DFT results

Q: What does r2SCAN+rVV10 give for a Ni atom (in C5H7NiO2; bonded to 2 O, and to 2 Si of the surface) of the adsorbed product of the step Si-H* + Ni(acac)2 → Si-Ni(acac)* + Hacac on hydrogen-passivated Si(100)-2×1 surface with a single H on every dimer atom (adsorbate coverage of 0.85 per nm²) (remark: the product may have lower forms)?
A: The minimum bond distance r_min(Ni–O) is 1.84 Å, the max. Ni-O bond distance is 1.90 Å, the d_min(Ni_ads–Si_surf) is 2.11 Å, the length of the longest bond from nickel to surface silicon is 2.37 Å and the vertical distance above the highest heavy atom of the adsorbate-free surface is 1.0 Å.

Task: estimate the rev-vdW-DF2 result for Mo(CH3NCH2)(N(CH3)2)3 adsorbed on Mo/Si-terminated tetragonal MoSi2(110).
Answer: q_Bader(ads) -0.85 e, ΔΦ upon adsorption (1 adsorbate per 1.61 nm²) -0.91 eV and highest harmonic wavenumber of the adsorbate 3029 cm⁻¹